Calculated properties

| Crystal | Case | Functional | Effective CN of N | Mean bond length of nitrogen atoms [angstrom] |
|---|---|---|---|---|
| B3-type AlN with cation-site occupancies of 4.17% Mg and 4.17% Ge | fully relaxed, single Al44Mg2Ge2N48 SQS | r2SCAN+rVV10 | 4.0 | 1.893 |
| zinc blende AlN with Mg on 8.33% of the cation sites and Ge on 8.33% of the cation sites | stress-free, one quasi-random Al40Mg4Ge4N48 cell | r2SCAN+rVV10 | 3.9 | 1.897 |
| B3-type GaN with cation-site occupancies of 8.33% Be and 8.33% Ti | fully relaxed, single Ga40Be4Ti4N48 SQS | r2SCAN+rVV10 | 4.0 | 1.928 |